We ran PBE+D3(BJ) on AgGaTe₂ in Aem2, #39 and found that its total energy with respect to the I-42d-ordered phase is 31.29 meV atom⁻¹.